Simulation summary

compound & space group & case & method & remark & result \\
\hline
polar Pca2₁ phase of Hf$_{0.5}$Zr$_{0.5}$O$_2$ with 12.5 cat.% Y and 12.5 cat.% Ta & - & no applied stress, one SQS realization with cell contents Hf$_{12}$Zr$_{12}$Y$_4$Ta$_4$O$_{64}$ & DFT (PBEsol) & not checked against measurements & one third of the trace of the optical dielectric tensor 5.33 \\
bare Si(100) p(2×2) surface with tilted dimers & - & C atom (bonded to 2 H, C and Ga; C-C 1.52 Å, C-Ga 2.04 Å) of intact adsorbed GaEt3, adsorption density 0.85 nm⁻² & r²SCAN+rVV10 & at best metastable, as a reacted form is lower & shortest C–H bond 1.10 Å; largest bonded C–H distance 1.13 Å; height relative to the topmost heavy atom of the surface before adsorption 2.0 Å \\
low-density a-InGaZnO$_4$ model with ρ = 4.75 g·cm⁻³ & - & 10 non-hydroxyl O atoms (those within 4 Å of the defect) at interstitial H (charge -1; as a hydroxyl; nearest metals Zn at 2.6 Å, In at 2.8 Å, In at 2.8 Å, Zn at 2.9 Å and Zn at 3.1 Å) & r2SCAN meta-GGA & not checked against measurements; a learned potential made the glass; it may ionize in a larger cell; metals trap two of the electrons, and in HSE06 such forms are almost never as stable as charge +1; without the cell's charged background, about 0.2 eV higher per unit of positive charge & initial-state contribution to the mean oxygen 1s binding-energy shift from the same atoms in the absence of the defect -0.16 eV \\
TaN & P$\bar{6}$m2, No. 187 & WC prototype, tensile loading in the [2$\bar{1}$$\bar{1}$0] direction at fixed hydrostatic pressure P = 4 GPa, other stresses relaxed, stress and strain referenced to equilibrium at P & DFT (PBEsol) & not checked against measurements & ideal tensile strength (ITS, first local maximum in true stress) 66.6 GPa; engineering tensile strain at peak stress 22.5 % \\
shorted TiC/BaTiO$_3$/TiC ferroelectric capacitor (tetragonal P4mm film, all layers (001)-oriented) & - & 16 cation planes thick, ending in TiO2 below and BaO above, rock-salt TiC strained to fit the film, abrupt single-domain model, polarized toward the top interface & r²SCAN+rVV10 & the same calculation in HSE06 missed its lab check; the electrode is strained by up to 8.2% & φ$_{Bn}$ at the interface where P points from the electrode into the film 0.71 eV; electron Schottky barrier height with polarization pointing toward the interface 0.36 eV; p-type Schottky barrier with polarisation pointing away from the interface 1.51 eV; hole SBH at the interface on the head side of the polarization vector 1.86 eV \\
amorphous HfO$_2$ with 6.7 OH/nm² & - & reaction O-H* + Hf(MeCp)2Me(OMe) → O-Hf(MeCp)2Me* + MeOH (Hf(MeCp)2Me(OMe) = methoxo(methyl)bis(methylcyclopentadienyl)hafnium) at a full inhibitor layer of (dimethylamino)trimethylsilane (bound by SiMe3(NMe2) + H* → SiC3H9* + C2H7N; 2.5 per nm²), in-plane cell area 1.19 nm² & rev-vdW-DF2//r²SCAN+rVV10 & not checked against measurements; a surface atom is drawn up, over an unknown barrier; an unconfirmed saddle; one patch of a glass that a learned potential made & transition-state energy referenced to the reactants at infinite separation 1.62 eV; activation barrier relative to the adsorbed state 2.29 eV; TS energy on the inhibited surface relative to that on the uninhibited surface, each at its best site 2.11 eV \\
C11b WSi2(110) / about 10 Å of melt-quenched TiN / C11b WSi2(110) junction & - & lowest total energy among 3 small samples, stack order bottom → top, close-packed rows aligned parallel & PBEsol + Landauer transport & the same calculation in r2SCAN missed its lab check on sharp joins of pure metals; a learned potential made the glass; sensitive to the cell, as the crystal has few channels & areal resistance 13.6 fΩ m²; ⟨R⟩, average electron reflection probability 65.1 %; areal Landauer conductance 0.04806 ×10¹⁵ S/m² \\
tetragonal rutile SnO$_2$ & - & Ta$_{\mathrm{Sn}}$, q = +1, defect density 1×10²⁰ cm⁻³, without phonon-carrier scattering, orientational average & r²SCAN + T-matrix and Boltzmann transport & this method missed its lab check on dopants that give free carriers; the defect's scattering is probably a little low & lattice contribution to thermal conductivity at 300 K including boundary scattering with L$_b$ = 20 nm 10.7 W/m-K; lattice contribution to thermal conductivity at 300 K including boundary scattering with L$_b$ = 100 nm 19.1 W/m-K; lattice contribution to thermal conductivity at 300 K including boundary scattering with L$_b$ = 1000 nm 29.2 W/m-K \\
cluster of 6 In atoms on α-cristobalite SiO$_2$(101) with 4.9 surface F per nm² & - & most stable structure located, not reacted with the substrate & r²SCAN+rVV10 & this method missed its lab check; rests on an intact structure that is metastable against reacting with the surface & dissociation energy into adsorbed 3-atom and 3-atom clusters 3.00 eV \\
first transition state in the aqueous cleavage of the Si-F bond of SiF3-F by H3PO4 & - & 3 further explicit waters, etchant at 1 mol/L, associative path; at this point: Si-O forms and H transfer & ωB97M-V/SMD//B3LYP-D4 & - & WBI(Si–F_leaving) 0.66; net atomic charge of the silicon centre from intrinsic atomic orbitals 2.13 e; IAO atomic charge on the departing F atom -0.57 e; Wiberg bond index (WBI) for the incipient Si–O bond 0.24 \\
clean Cu(111) & - & reaction HfCp(NMe2)3 → Hf(C5H5)(NMe2)2* + NMe2* (HfCp(NMe2)3 = (cyclopentadienyl)tris(dimethylamido)hafnium) at a full inhibitor layer of pyridine (bound by pyridine → C5H4N* + ½ H2; 4.7 per nm²), less one molecule per cell,, in-plane cell area 1.48 nm² & r²SCAN+rVV10 & not checked against measurements; from a constrained structure, not a true saddle & transition-state energy referenced to the reactants at infinite separation 2.21 eV; activation barrier relative to the adsorbed state 3.13 eV; TS energy on the inhibited surface relative to that on the uninhibited surface, each at its best site 2.98 eV \\
Ge & - & C$_{\mathrm{Ge}}$–Sn$_{\mathrm{Ge}}$ pair, at the measured lattice, charge 0, atom: C with 3 Ge at 2.08 Å and 1 Sn at 2.27 Å, part of the defect & PBEsol ΔSCF on r²SCAN geometries & such values missed their lab check; one k-point can split like atoms by about 0.3 eV; less sure, as charge may have moved towards the hole & C 1s core-level binding energy shift relative to substitutional C on the Ge site in charge state 0 -0.16 eV \\
bare Ru(0001) & - & bis(ethylcyclopentadienyl)ruthenium adsorbed on a full inhibitor layer of trimethoxy(propyl)silane (bound by Si(nPr)(OMe)3 → SiC6H15O3* + ½ H2; 1.9 per nm²), less one molecule per cell,, 1.57 nm² cell, gas at 10 Pa & transition-state theory on optB88-vdW//r²SCAN+rVV10 & not checked against measurements; with estimated vibrations & log10 of the equilibrium fractional coverage by the intact molecule at 250 °C, ignoring reactions -0.7 \\
Y-doped, O-deficient Pca2_1 Hf$_{0.5}$Zr$_{0.5}$O$_2$ with Y on 6.25% of cation sites and O vacancies on 1.56% (charge-compensating) plus 1.56% (uncompensated) of the O sites & - & no applied stress, one quasirandom Hf$_{15}$Zr$_{15}$Y$_2$O$_{62}$ supercell, single-domain homogeneous reversal, Pbcm-mediated, O crossing from one side of the cation planes to the other & DFT (PBEsol) & not checked against measurements & transition-state energy for polarization switching, relative to the initial polar state 152.8 meV per formula unit; energy difference between the reversed and initial states at fixed dopant positions 9.1 meV per formula unit; ferroelectric polarization P$_s$ along c, half of the total reversal 2P_s 66.1 μC/cm2 \\
ordered Hf$_{0.5}$Zr$_{0.5}$O$_2$ & Pc, No. 7 & V$_{\mathrm{O}}$–H$_{\mathrm{i}}$ pair, polar orthorhombic phase, Hf and Zr in alternate (001) planes, charge +1, at a 3-fold site of O, C1 symmetry, local vibrational mode: the 3rd highest of 3 & r2SCAN meta-GGA & the H fills the vacancy; the structure may be metastable in r2SCAN; may lie within the host's longitudinal optical band & proportion of the vibrational mode's kinetic energy localised on the hydrogen of the defect 0.84 \\
CH$_3$C(CH)O* dissociation into CH$_3$CO* and CH* on Ir(211) & - & - & RPBE//rev-vdW-DF2 & - & intrinsic activation energy of the surface step, from the adsorbed reactant 1.11 eV \\
Pt(111) + adatom & - & reaction PtCl2(NH3)2* → PtCl2(NH3)2(g) at the added Pt atom (originally bonded to 3 Pt), 1.67 nm² slab cell & rev-vdW-DF2//r²SCAN+rVV10 & not checked against measurements; a state may be metastable; its electronic state is in doubt; r2SCAN+rVV10's magnetism here may be an artefact & energy to desorb the etch product 2.32 eV \\
the aqueous equilibrium [Si(H2SiO4)(OH)3]⁻ ⇌ [SiO(H2SiO4)(OH)2]²⁻ + H⁺ & - & ligand, in any protonation state: silicate & DLPNO-CCSD(T)/CBS//B3LYP-D4 plus ωB97M-V/SMD solvation with no outer waters and a literature proton hydration energy & the same calculation in ωB97M-V/SMD missed its lab check; the method's mean absolute error on like measurements is 4.4 log units & −log K$_a$ at 25 °C 17.3 \\
substitutional As at the Mo site 1.5 Å below the Si-terminated Mo$_3$Si(110) surface & - & off-site relaxation of As & r²SCAN+rVV10 on rescaled rev-vdW-DF2 geometries & the same calculation in rev-vdW-DF2 missed its lab check on pure metals & formation energy of substitutional As at the Mo site relative to AsH$_3$(g) − 3/2 H$_2$(g) and Mo(s) -0.01 eV; energy change on moving the impurity to this site from an equivalent site 4.1 Å below the surface -1.33 eV \\
the reaction BBB* → B2* + B* on Si-terminated TaSi2(10-12) & - & - & r²SCAN+rVV10//rev-vdW-DF2 & not checked against measurements; the surface itself rearranges & reaction energy at infinite separation of the adsorbed species -0.07 eV \\
freestanding corundum-type Ga$_2$O$_3$ (α phase, R$\bar{3}$c) nanosheet with (01$\bar{1}$2) faces and a thickness of 14 cation layers & - & indexed with a = 5.0 Å, b = 5.0 Å, c = 13.4 Å, no adsorbates & r²SCAN+rVV10 & not checked against measurements & average Bader charge per cation in cation layer 1 from each surface, both sides averaged 1.92 e; average Bader charge per cation in cation layer 2 from each surface, both sides averaged 1.96 e; average Bader charge per cation in cation layer 3 from each surface, both sides averaged 1.98 e; average Bader charge per cation in cation layer 4 from each surface, both sides averaged 1.98 e; average Bader charge per cation in cation layer 5 from each surface, both sides averaged 1.98 e; average Bader charge per cation in cation layer 6 from each surface, both sides averaged 1.98 e \\
bcc-W(110)/H/bcc-W(110) with an interfacial H areal density of 12.3 nm⁻² & - & bottom-up layer sequence, 0° between close-packed rows & r2SCAN meta-GGA & an idealized interface; a lower structure may exist & areal Bader charge density of the H -5.3 e/nm² \\
gas-phase dissociative electron attachment e⁻ + ReO(OMe) → Re(OMe)⁻ + O & - & - & r²SCAN-D4//ωB97X-D3(BJ) & not checked against measurements & minimum energy thermochemically required for the reaction at 0 K 6.56 eV \\
clean Mo(110) & - & inhibitor layer of trichloro(propyl)silane (bound by Si(nPr)Cl3 → SiC3H7* + 3 Cl*), 1.54 nm² surface unit cell, packing density 0.7 molecules/nm² & r²SCAN+rVV10 & the first product reacted further & van der Waals surface coverage 0.37; largest opening diameter 6.2 Å; mean molecular height above the surface, measured to the topmost atom 5.2 Å \\